Simulation summary

Calculations on an O atom (neighbours Zn at 1.94 Å (which has 4 O), Zn at 2.02 Å (4 O), In at 2.11 Å (5 O), In at 2.31 Å (5 O); 2.4 Å from the defect) at an O vacancy (charge +2; the missing O was bonded to 2 In and 2 Zn; nearest metals Zn at 2.3 Å, Zn at 2.4 Å, In at 2.4 Å, In at 2.7 Å and Zn at 2.9 Å) in amorphous In-Zn mixed oxide with a molar In-to-Zn ratio of 1:5 (1 eV broadening, energy scale calibrated to ZnO's measured peak) with r2SCAN with half a core hole (remark: not checked against measurements; a learned potential made the glass) yield a σ_peak (O K-edge absorption, 1st of 4 peaks) of 1.18 Mb, an oxygen K-edge photoabsorption cross section at peak 2 of 4 of 1.06 Mb, an O K-edge XANES peak cross-section (peak 3 of 4) of 0.69 Mb and an oxygen K-edge X-ray absorption cross section at peak 4 of 4 of 0.55 Mb.
Calculations on a lone Re ad-atom on Ta(110) (unreacted with the surface) with RPBE (remark: the same calculation in r2SCAN+rVV10 missed its lab check) yield an Eb = E_slab + E_atom − E_slab+atom of 6.31 eV.
With HSE06-D3(BJ)//r2SCAN+rVV10, we obtain for the etch step (*Ge)2GeBr2 + Cl(g) → (*Ge)GeBr2Cl + *Ge• (Cl• breaking the Ge-Ge back bond; once the site has reacted with 1 Br2) on Ge(111) capped by a monolayer of Br, one on each topmost Ge (1.25 nm² cell) (remark: not checked against measurements; an adsorbed atom starts beneath the surface; includes the strain of a crowded layer; its electronic state is in doubt; other bonds change too; without the halogen atom's spin-orbit coupling) a reaction energy from the separated reactants to the product of -4.45 eV.
Calculations on the reactant complex of the gas-phase addition Mo((CH3)3CN)2Cl2 + NH3 → Mo((CH3)3CNH)((CH3)3CN)(NH2)Cl2 (singlet) with PBE0-D3(BJ)//ωB97X-D3(BJ) (remark: not checked against measurements) yield a 298 K enthalpy referenced to the isolated reactants of -64.5 kJ mol⁻¹.
With r2SCAN meta-GGA, we obtain for C on B's site in h-BN [P63/mmc] (net spin 1 μB at charge 0 and 0 μB at charge -1) (remark: such barriers missed their lab check, and real ones can be far lower) a classical barrier for electron capture at charge state 0 (configuration-coordinate diagram) of 0.16 eV and a Marcus electron-capture barrier, q = 0 of 0.17 eV.
With r2SCAN on HSE06 geometries, we obtain for a defect pair of a C-on-Si antisite and a Si-on-C antisite in 4H-SiC (4H polytype, charge +1, spin 1/2, on the hexagonal site of C and the quasi-cubic site of Si, about Cs symmetry, nucleus: C with 3 C at 1.64 to 1.65 Å and 1 Si at 1.84 Å, part of the defect, 1.84 Å from the atom with the most spin) (remark: in a test radical the isotropic part was over 25% off the all-electron value) an isotropic ¹³C hyperfine coupling constant of -3.46 MHz and an anisotropic ¹³C HFC A_aniso (A∥ = A_iso + 2A_aniso) of 0.80 MHz.
Calculations on H₃O⁺-mediated acid hydrolysis of Si(OH)₃-H at the silicon–hydrogen bond in aqueous media (3 further explicit waters, etchant at 1 mol/L, associative path) with LC-ωPBE-D3(BJ)/SMD//B3LYP-D4 (remark: this method missed its lab check; probably too high, as the hydronium must stay beside the bond) yield a Gibbs free energy of activation ΔG‡ at 25 °C for the greatest climb from the reactants or any previously reached minimum of 122.7 kJ mol⁻¹ and a log10 of the Eyring rate constant per bond (s⁻¹) at 25 °C and 1 M etchant of -8.7.
With RPBE ΔSCF on r2SCAN+rVV10 geometries, we obtain for a Cl atom (bonded to Mo, and to Si and Co of the surface) of intact adsorbed MoOCl4 on CoSi₂(111) without adsorbates, its outer trilayer consisting of one Co plane between two Si planes (coverage 0.91 per nm²) (remark: its lab check passed, but had no case like this; partly dissociated, with a bond stretched by over 18%; at best metastable, as a reacted form is lower) a Cl 2p3/2 BE (vs. EF, one-point calibration to experiment) of 198.59 eV.
With ωB97M-V//r2SCAN+rVV10, we obtain for the ligand transfer F* + SiCl2(CH3)2 → Cl* + SiFCl(CH3)2, which hands Cl to a top Hf atom (originally bonded to 6 F) on HfF₄(100) (1.52 nm² cell) (remark: r2SCAN+rVV10 missed its lab check on barriers; a more strongly bound state lies off this path) an overall barrier height with desorption, max(Ej − Ei) for state j after state i of 1.02 eV.
With DD-PBE0 on HSE06 geometries, we obtain for Hg replacing Si in zinc-blende SiGe (an ordered alloy, charge 0, spin 1, about C3v symmetry, nucleus: Si with 4 Ge at 2.36 to 2.41 Å, 2.36 Å from the atom with the most spin, mean of 3 alike) (remark: the ground state is unsure; the isotropic part lacks core polarization) a Si-29 contact hyperfine constant of 2.80 MHz and a b(²⁹Si) (A∥ = a + 2b) of -0.60 MHz.
Calculations on S-doped 4H-SiC (P6₃mc, 1.56% of Si sites substituted, 7.6×10²⁰ cm⁻³) (periodic array of neutral dopants, site beside 4 C (hexagonal), at the undoped r2SCAN lattice, site symmetry m, no spin-orbit coupling) with HSE06 on r2SCAN geometries (remark: not checked against measurements) yield a calculated intrinsic band gap of the host material of 3.136 eV.
With PBE0-D3(BJ)/SMD//B3LYP-D4, we obtain for the aqueous cleavage of the Si-Si bond of SiHF-Si on an edge of a ten-atom cage cut from silicon and capped with H, as on a (100) face (a cluster model of silicon) by OH⁻ with N(CH3)4⁺ (3 further explicit waters, etchant at 1 mol/L, its parts already together, associative path) (remark: this method missed its lab check; rough, as its top isn't a saddle) a Gibbs free energy of activation ΔG‡ at 25 °C for the greatest climb from the reactants or any previously reached minimum of 30.1 kJ mol⁻¹ and a log10 of the Eyring rate constant per bond (s⁻¹) at 25 °C and 1 M preassociated etchant of 7.5.
Calculations on F on O's site next to Mg on Ti's site in tetragonal SrTiO3 [I4/mcm] (charge 0, spin 1/2, on the O site with 4 Sr and 2 Ti at a mean 2.49 Å, about C1 symmetry) with PBEsol on HSE06 geometries (remark: this charge is never the stable one; some of the distortion may be the host's own) yield a total spin population on the F atoms of 0.00 electrons, a total spin population on the Mg atoms of 0.00 electrons, a total spin population on the O atoms of 1.07 electrons, a total spin population on the Sr atoms of -0.01 electrons and a total spin population on the Ti atoms of -0.06 electrons.
Calculations on P_Ni at the (111) twin boundary of MnP-type NiSi (one solute atom per 1.14 nm²) with r2SCAN meta-GGA (remark: not checked against measurements; the cut leaves faces that lie above the crystal's plain ones) yield a Δ(2γ_int) per solute atom in the Rice-Wang model, solute in the as-cleaved position (negative = embrittling) of -2.35 eV, a change in work of separation per unit area (solute left in its as-cleaved position) of -0.33 J m-2 and a ΔE_seg,surf vs substitutional site in bulk NiSi, as-cleaved solute position, negative if bound of -3.82 eV.
With r2SCAN-D4//ωB97X-D3(BJ), we obtain for the gas-phase dissociative electron attachment e⁻ + SeMe(NEt2) → SeMe + NEt2⁻ (remark: not checked against measurements) a thermochemical reaction threshold ΔE(0 K) of 1.18 eV.
Calculations on substitutional Tl on the Si site at the 30° Shockley partial dislocation in Si [Fd-3m] (Burgers vector 1/6⟨112⟩, line along ⟨110⟩, glide plane (111), core structure: glide set, with its core atoms paired along the line, one defect per 15.4 Å of line) with r2SCAN meta-GGA (remark: not checked against measurements) yield a core-site defect level (0/-1) above bulk Ev of 0.32 eV and an ε(0/-1) − E_VBM in the bulk of 0.11 eV.
With rev-vdW-DF2, we obtain for PtI2 adsorbed on Pt(111) (remark: this method missed its lab check on binding energies) a harmonic free energy of adsorption at 10 Pa and 200 °C of -3.06 eV, a harmonic free energy of adsorption at 10 Pa and 300 °C of -2.79 eV and a harmonic free energy of adsorption at 10 Pa and 400 °C of -2.51 eV.
Calculations on an intermediate of the gas-phase silylation Ir(Me-amd)(CO)2 + Si2H6 → Ir(SiH3)(CO)2 + SiH3N(C(CH3)(NCH3))(CH3) (singlet, whose only reacting bonds are the old Ir-N and the new Ir-Si; Me-amd: N,N'-dimethylacetamidinate) with ωB97X-D3(BJ) yield a Si–N distance (bond formed in the reaction) of 2.95 Å and a Mayer bond order (MBO) of the Si–N bond created during the reaction of 0.03.
With r2SCAN+rVV10//rev-vdW-DF2, we obtain for the reaction Hf(N(CH3)2)3(Cp)* → Hf(N(CH3)2)2(Cp)* + N(CH3)2* on Si-terminated HfSi(210) (axes b < c < a) (remark: this method puts whole depositions too far uphill) a surface reaction energy ΔE, each adsorbate in its own cell of -1.56 eV.
Calculations on a neutral B atom on Ga's site in clean (11-20) face of GaN (1.14 nm² cell) with r2SCAN+rVV10 yield a Bader charge of the B atom in the top atomic layer of 2.26 e, a Bader charge of the B atom in the second atomic layer of 2.22 e, a q_Bader(B), third atomic layer of 2.19 e, a QTAIM charge of the B atom in the fourth atomic layer of 2.20 e and a B Bader charge (5th atomic layer) of 2.20 e.
With DFT (PBEsol), we obtain for the band of the rock of CH3 bonded to N (mixed with the antisymmetric N-C stretch of CH3 bonded to N; the 2nd highest in wavenumber of 3 such; 8 modes per cell) at the reacting site before the step O-Mo(NMe2)3* → O-MoH(NMe2)2* + MeN=CH2 (earlier: Mo(NMe2)4 binds at O-H and loses NMe2 as HNMe2) on α-cristobalite SiO₂(101) with a single-silanol density of 4.9 nm⁻² (1.6 nm² cell) (remark: such values missed their lab check in r2SCAN+rVV10) an intensity-weighted band centre (harmonic) of 1024 cm⁻¹.
With r2SCAN molecular dynamics, we obtain for one impact of a neutral 75 eV Ar atom on m-HfO₂(-111) fluorinated to 18.3 F atoms/nm² (incident along the normal, aimed at a point 0.1 Å from the middle of the widest gap between the top atoms, on a line that passes 1.73 Å from F 1.0 Å above the top and 1.85 Å from F 0.3 Å above the top, slab at 0 K) (remark: an atom too slow to escape was removed all the same; one trajectory, not a mean) a kinetic energy of the remaining atoms at the end of the simulation (517 fs) of 9.33 eV, a potential-energy increase ΔEp in the final frame, at 517 fs of 20.80 eV and an energy dissipated by the damping representing the surrounding solid by the end of the 517 fs run of 27.09 eV.
With transition-state theory on RPBE with r2SCAN+rVV10's prefactor, we obtain for a lone Ag ad-atom on Al(110) (remark: the same calculation in r2SCAN+rVV10 missed its lab check on barriers; the prefactor is assumed, and may be tenfold off) an exchange frequency per pathway with a surface atom at 25 °C of 1.6e+06 s⁻¹, an exchange frequency per pathway with a surface atom at 100 °C of 2.8e+07 s⁻¹, an exchange frequency per pathway with a surface atom at 250 °C of 7.2e+08 s⁻¹ and an exchange frequency per pathway with a surface atom at 400 °C of 4.4e+09 s⁻¹.
With r2SCAN meta-GGA, we obtain for an In atom (with a share of the trapped electrons; neighbours O at 2.16, 2.26, 2.27, 2.29 and 2.29 Å; nearest metal Zn at 3.13 Å; 1.96 Å from the defect) at an O vacancy (charge 0; the missing O was bonded to 3 In; nearest metals In at 2.0 Å, In at 2.3 Å, In at 2.6 Å, Zn at 3.2 Å and Zn at 3.3 Å) in amorphous In-Zn mixed oxide with a molar In-to-Zn ratio of 1:1 (remark: such values missed their lab check, which had only other elements; a learned potential made the glass; it may ionize in a larger cell) a QCC C_Q for In-115 of -83 MHz and a quadrupolar asymmetry parameter ηQ of 0.24.